With r²SCAN ΔSCF on r²SCAN+rVV10 geometries, we obtain for a surface Zn atom (bonded to 3 F and O, and to O of the adsorbate; 1.3 Å below the adsorbate-free surface's top heavy atom) beside intact adsorbed acetic acid on fluorinated wurtzite ZnO(101̄0) with 11.9 F per nm² (coverage = 0.75/nm2) (remark: its lab check passed, but had no case like this; the surface is metastable, as it has a lower form) a Zn 2p3/2 CLS relative to the substrate component of 0.49 eV, an initial-state contribution to the Zn 2p3/2 core-level shift relative to the substrate peak of -0.45 eV and a final-state contribution to the Zn 2p3/2 core-level shift relative to the substrate peak of 0.94 eV.